Calculated properties

Crystal, Symmetry, System, Method, Remark, Result
In (single atom) / free-standing pristine 1L InSe, -, -, rev-vdW-DF2 on r2SCAN+rVV10 geometries, not checked against measurements, out-of-plane migration barrier through the layer from the landing site 2.00 eV
reaction iPr-dad* → CH3CH(CH3)NCHCHNC(CH3)CH3* + H* on Al/Ni-terminated NiAl(110), -, "iPr-dad: 1,4-diisopropyl-1,4-diazabutadiene", harmonic transition-state theory on r2SCAN+rVV10//rev-vdW-DF2, the same calculation in rev-vdW-DF2 missed its lab check on barriers, "200 °C forward rate constant, log10(k/s⁻¹) 7.3; 300 °C forward rate constant, log10(k/s⁻¹) 8.3; 400 °C forward rate constant, log10(k/s⁻¹) 8.9; log10 of the site-normalized backward rate constant in s⁻¹ at unit coverages, 300 °C 6.8; log10 γ at 300 °C, γ = reaction probability per gas-surface collision 0.0"
bare Ru(0001), -, "reaction HfCp2Cl2 → Hf(C5H5)2Cl* + Cl* (HfCp2Cl2 = dichlorobis(cyclopentadienyl)hafnium) at a full inhibitor layer of butanethiol (bound by BuSH → C4H9S* + ½ H2; 5.7 per nm²), less one molecule per cell,, 1.57 nm² cell", optB88-vdW//r2SCAN+rVV10, "not checked against measurements; a product has no bond to the surface, and might desorb", "reaction energy to the adsorbed products, relative to the separated reactants 0.32 eV"
O vacancy plus added H and F near the interface between amorphous HfO2 and the amorphous InGa3Zn2O8 beneath it, -, 0.2 Å into the amorphous HfO2 from interface 1, HISS, one site in one model; includes a wider rearrangement of the stack; a lower structure may be missing; not checked against measurements, "passivation energy E_pass with H2 and F2 molecules as atom reservoirs, negative for exothermic, at mid-gap E_F of amorphous InGa3Zn2O8 -4.57 eV; passivation reaction energy (negative if exothermic) from HF (Fermi level at mid-gap of amorphous InGa3Zn2O8) -1.53 eV"
amorphous InGaZnO4 of low density (4.75 g/cm³), -, O atom (bonded to 2 Ga and 1 Zn; 3.58 Å from the defect) at interstitial H (charge -1; as H on metal; nearest metals Ga at 1.5 Å and In at 3.3 Å), HSE06 on r2SCAN geometries, such values missed their lab check; a learned potential made the glass; usually not the lowest form at this charge, NQCC C_Q for ¹⁷O 4.06 MHz
bixbyite In2O3, Ia-3, "Zn on In's site next to interstitial H, charge 0, on the In site with 6 O at 2.13 to 2.23 Å, atom: Zn with 6 O at 2.06 to 2.38 Å, part of the defect", PBEsol ΔSCF on r2SCAN geometries, "such values missed their lab check, which had only other elements", Zn 2p binding energy minus that of zinc substituting for indium in charge state -1 0.69 eV
an O vacancy in amorphous Ga-Zn oxide (Ga:Zn = 2:1), -, 168-atom sample no. 3, HSE06 (relaxed in HSE06) + transition-state theory with r2SCAN prefactors, a learned potential made the glass; not checked against measurements, "Arrhenius activation energy of the defect diffusivity (q = +2, 100–400 °C) 1.84 eV; log10 of the diffusion prefactor in cm²/s (charge +2, 100 to 400 °C) -0.3"
SiC, P63mc, "Pb on Si's site at the triple Shockley stacking fault (5,3) on (0001), 4H polytype, Zhdanov numbers counted towards the Si face, charge 0, relative to its hexagonal site in the bulk", PBEsol on rescaled r2SCAN geometries (VASP), not checked against measurements, "site energy E_site in cubic (ABC) stacking at a distance of 0.9 Å from the central plane of the fault in the anion-face direction 0.044 eV; E_seg (hexagonal stacking, 1.6 Å from the fault midplane toward the cation face) -0.008 eV"
gas-phase dissociation CNMe → NMe + C, -, parent molecule: methyl isocyanide, r2SCAN-D4//ωB97X-D3(BJ), not checked against measurements, BDE(0 K) 8.45 eV
"dimerized Si(100) (2×1) with a monolayer of H, one on each dimer atom", -, "Si atom (in H2ISi; bonded to 2 H and I, and to Si of the surface) of the adsorbed product of the step Si-H* + SiH2I2 → Si-SiH2I* + HI, coverage 0.85 per nm²", r2SCAN ΔSCF on r2SCAN+rVV10 geometries, "its lab check passed, but had no case like this; the product may have lower forms", "Si 2p3/2 core-level binding energy (CLBE, from the surface's pre-adsorption vacuum level, aligned to one measured peak) 105.37 eV; Si 2p3/2 relative binding energy (substrate line set to zero) 1.52 eV; Si 2p3/2 XPS shift due to initial-state effects, measured from the substrate's own peak 0.64 eV; ΔBE_final(Si 2p3/2) vs. substrate peak 0.88 eV"
a-Si3N4 with an areal density of 4.3 per nm² for NH2 and 4.3 per nm² for NH, -, "reaction N-H* + Ta(NtBu)(NMe2)3 → N-Ta(NtBu)(NMe2)2* + HNMe2 (Ta(NtBu)(NMe2)3 = (tert-butylimido)tris(dimethylamido)tantalum), 1.16 nm² cell", r2SCAN+rVV10, this method missed its lab check on barriers; crowded by its periodic images; its edge-sharing tetrahedra may be unusually reactive; one patch of a glass that a learned potential made; the slab has a lower form, activation barrier relative to the adsorbed state 0.55 eV; energy of the transition state with respect to the separated reactants -0.60 eV
La substituting for Zr at the 180° domain wall on (010) in ferroelectric orthorhombic (Pca2_1) ZrO2, -, "with the tetragonal pattern reversed and the polar layers in register, which is locally Pbca, charge -1, defect at (0, 0, 0) of the non-polar parent's cell, one defect per 54 Å² of wall, wall moving with oxygen crossing the cation plane", HSE06 on r2SCAN+rVV10 geometries, not checked against measurements, pristine-wall migration barrier for the same area of wall 0.768 eV